Simulation summary

Compound  Method  Remark  Thermochemical threshold energy at 0 K [eV]
gas-phase dissociative ionization e⁻ + ZnCl(OiPr) → Zn(OiPr) + Cl⁺ + 2 e⁻  r2SCAN-D4//ωB97X-D3(BJ)  not checked against measurements  17.47
gas-phase dissociative electron attachment e⁻ + InMe2(nBu) → InMe2 + nBu⁻  ωB97M-V//ωB97X-D3(BJ)  not checked against measurements  2.61
loss of Cl⁻ from SiCl<sub>2</sub>(AsH<sub>3</sub>) on gas-phase electron attachment to leave neutral SiCl(AsH<sub>3</sub>)  ωB97M-V//ωB97X-D3(BJ)  not checked against measurements  0.74
gas-phase dissociative ionization e⁻ + BH2(SiMe3) → BH2 + SiMe3⁺ + 2 e⁻  r2SCAN-D4//ωB97X-D3(BJ)  not checked against measurements  9.73
the gas-phase dissociative electron attachment e⁻ + MoCl2Br2 → MoClBr2⁻ + Cl  CCSD(T)//ωB97X-D3(BJ)  not checked against measurements; a large triples correction  0.73
the gas-phase dissociative electron attachment e⁻ + AsH2(SH) → AsH(SH) + H⁻  r2SCAN-D4//ωB97X-D3(BJ)  not checked against measurements  2.09
I⁻ + GeClI⁺ ion-pair channel of gas-phase GeClI<sub>2</sub> under electron impact  B2GP-PLYP-D3(BJ)//ωB97X-D3(BJ)  not checked against measurements  7.45
Sn⁻ formation from gaseous Sn(O<sub>2</sub>CH) by electron attachment with loss of neutral O<sub>2</sub>CH  r2SCAN-D4//ωB97X-D3(BJ)  not checked against measurements  2.58
dissociative ionization of gaseous NbO(NH<sub>2</sub>)<sub>3</sub> into Nb(NH<sub>2</sub>)<sub>3</sub> + O⁺ + 2 e⁻ by electron impact  B2GP-PLYP-D3(BJ)//ωB97X-D3(BJ)  not checked against measurements; a structure keeps a stray imaginary mode  21.78
gas-phase dissociative ionization e⁻ + SnH3(SiMe3) → SnH3⁺ + SiMe3 + 2 e⁻  B2GP-PLYP-D3(BJ)//ωB97X-D3(BJ)  not checked against measurements  10.56
S⁻ + WF<sub>2</sub>⁺ ion-pair channel of gas-phase WSF<sub>2</sub> under electron impact  PBE0-D3(BJ)//ωB97X-D3(BJ)  not checked against measurements  11.71
the gas-phase dissociative electron attachment e⁻ + CH4 → CH3⁻ + H  B2GP-PLYP-D3(BJ)//ωB97X-D3(BJ)  not checked against measurements  4.41